Simulation summary

formula & space group & case & method & remark & result \\
\hline
B4 ZnO & - & manganese at the zinc position, μi = μi(pure element) for every species & hybrid DFT (HSE06) & a hybrid suits this metal reservoir poorly; not checked against measurements & E_form (EF at midgap) -1.11 eV; q minimizing the formation energy E_f(q) at EF = Eg/2 above the VBM 0.00 e; formation energy E_f of the defect with charge +2 for a Fermi level at the top of the valence band -2.41 eV; formation energy E_f of the defect with charge +1 for a Fermi level at the top of the valence band -2.22 eV; formation energy E_f of the defect with charge 0 for a Fermi level at the top of the valence band -1.11 eV \\
N on O's site in amorphous InGaZnO4 of low density (5.53 g/cm³) & - & mean over sites, Fermi level at the conduction band minimum, against ½N2 and ½O2 & hybrid DFT (HSE06) & a learned potential made the glass; not checked against measurements, and a related check on crystals missed; a single hole may be bound too weakly & defect formation energy, q = 0 4.68 eV \\
bare rutile GeO2(110) & - & recoil ejection of O from the surface, momentum imparted along the outward normal to the topmost atom, O, held to the surface by 2 O-Ge bonds, 1.07 nm² surface cell at 0 K & DFT (r2SCAN) & not checked against measurements & frozen-geometry removal energy E_rem of neutral O 6.50 eV \\
diamond cubic Si & #227 & carbon–vacancy pair, charge +1, spin 1/2, about C3v symmetry, nucleus: Si with 1 C at 1.91 Å and 3 Si at 2.38 to 2.41 Å, 1.91 Å from the atom with the most spin, mean of 3 alike & DD-PBE0 on HSE06 geometries & sensitive to the k-mesh & local spin population from Voronoi analysis 0.009 electrons \\
gas-phase reaction MoOF4 + HOSiH2OSiH2OH → MoO(OSiH2OSiH2OH)F3 + HF & - & second reactant: a molecular model of a pair of neighbouring silanols; surface modeled: silica & transition-state theory with Eckart tunneling on ωB97M-V//ωB97X-D3(BJ) & not checked against measurements; a proton relay through the neighboring OH wasn't searched, and can be far lower & base-10 logarithm of the limiting high-pressure rate constant k∞ in cm³ molecule⁻¹ s⁻¹ at 100 °C -16.4; base-10 logarithm of the limiting high-pressure rate constant k∞ in cm³ molecule⁻¹ s⁻¹ at 200 °C -16.3; base-10 logarithm of the limiting high-pressure rate constant k∞ in cm³ molecule⁻¹ s⁻¹ at 300 °C -16.2; base-10 logarithm of the limiting high-pressure rate constant k∞ in cm³ molecule⁻¹ s⁻¹ at 400 °C -16.1 \\
the gas-phase reaction ZnH(CF3) → Zn + CHF3 & - & - & transition-state theory on CCSD(T)//PBE0-D3(BJ) & not checked against measurements & base-10 logarithm of the high-pressure limiting rate constant (in s⁻¹) at 200 °C -20.4; base-10 logarithm of the high-pressure limiting rate constant (in s⁻¹) at 300 °C -14.3; base-10 logarithm of the high-pressure limiting rate constant (in s⁻¹) at 400 °C -10.0 \\
bare ruthenium(0001) & - & reaction HfCl4 → HfCl3* + Cl* at a full inhibitor layer of N,N-dimethylaniline (bound by PhNMe2 → C8H10N* + ½ H2; 1.9 per nm²), less one molecule per cell,, surface cell area 1.57 nm², p = 10 Pa & transition-state theory on rev-vdW-DF2//r2SCAN+rVV10 & not checked against measurements; from a constrained structure, not a true saddle; with estimated vibrations & Arrhenius Ea of the reaction from the adsorbed state at 250 °C 0.10 eV; log10 k_fwd (k_fwd in s⁻¹, adsorbed reactant) at 250 °C 12.2; log kb (base 10, backward reaction, s⁻¹) at 250 °C 12.6; log10 of the site-normalized forward reaction rate in s⁻¹ at 250 °C, treating the reaction as irreversible 4.1 \\
substrate-free HfO2 film 6 cation layers thick, cut parallel to the (001) plane of the tetragonal P42/nmc crystal & - & both surfaces with 1 × (2 Cl in place of one O) per 25 Å² cell each, indexed to a 3.6 Å × 3.6 Å × 5.2 Å cell & r2SCAN+rVV10 & not checked against measurements; the film left that phase as it relaxed, and what it became depends on the search & surface excess energy per unit area, averaged over the top and bottom surfaces and referenced to the crystal and free HCl and H2O at 0 K 0.885 J/m^2; formation energy relative to bulk monoclinic P21/c and gas-phase HCl and H2O at 0 K 361.8 meV per cation; E(products) − E(reactants) per O replaced by 2 Cl when the clean slab reacts with HCl and liberates H2O -1.411 eV; abs. face-to-face vacuum-level offset 1.11 eV \\
gaseous SiCl2(OtBu) & - & name: (tert-butoxo)dichlorosilicon & ωB97X-D3(BJ) & - & max. Hirshfeld spin on any one Cl atom 0.12; net spin population on the t-butoxy moiety from Hirshfeld partitioning 0.11 \\
Co & P63/mmc & randomly placed Si atoms on Co sites, 12.0 per 100 lattice sites, begun with parallel moments, atoms at rest, averaged over directions, two spin channels in parallel & r2SCAN + Kubo-Greenwood on PBEsol geometries & not checked against measurements; spin mixing could raise it; this functional tends to overestimate metals' moments & ρ_res 54.6 uOhm cm; ratio of residual resistivity ρ0 to defect content 4.6 μΩ cm per % of sites \\
CH2-bridged OSG (SiCOH) with CH2 at 25% of the bridging sites (modeled as Si32C16O48H32) & - & one Kr atom, at the bottleneck of one simulation cell, in a ring of 11 Si, 3 C and 8 O atoms, centered 0.95 Å from the nearest atom of the unperturbed glass, shortest contact Kr–H 2.43 Å & r2SCAN+rVV10 & not checked against measurements; the glass is a bond-switching model & overall permeation barrier along the optimal minimum-energy path (MEP) through the glass, referenced to the isolated gas species 1.59 eV; percolation barrier for diffusion through the glass, measured from the deepest site 1.89 eV; ZPE correction to the activation energy of permeation 0.02 eV \\
surface obtained by adsorbing 3.4 HBr per nm² on the bare (111) face of bixbyite-structured In2O3 & - & A = 1.78 nm² per surface cell & r2SCAN+rVV10 & - & number of broken back bonds per cell 0.0 \\
4H-SiC & P63mc & N on C's site next to interstitial N, 4H polytype, charge +1, spin 1/2, on the quasi-cubic site of C, about Cs symmetry, nucleus: Si with 1 N at 1.72 Å and 3 C at 1.84 to 1.90 Å, 2.51 Å from the atom with the most spin & PBEsol on HSE06 geometries & - & local spin population from Voronoi analysis 0.024 electrons \\
deprotonation of aqueous [AlF3(H2O)3] to give [AlF3(OH)]⁻, 2 H2O and H⁺ & - & - & DLPNO-CCSD(T)/CBS//B3LYP-D4 plus ωB97M-V/SMD solvation with no outer waters and a literature proton hydration energy & the same calculation in ωB97M-V/SMD missed its lab check; the method's mean absolute error on like measurements is 4.4 log units & acid ionization constant (pK_a) at 25 °C -0.2 \\
Ta3Si & P42/n & - & RPBE//rev-vdW-DF2 & - & heat of formation at 298 K from harmonic phonons -0.439 eV atom⁻¹ \\
Ni(EtCp)2 adsorbed on Al/Ni-terminated NiAl(110) precovered with 12.2 Al per nm² & - & lateral cell area: 1.64 nm² & RPBE//rev-vdW-DF2 & the same calculation in rev-vdW-DF2 missed its lab check on clean surfaces & adsorption energy E_ads (negative = bound) -0.10 eV \\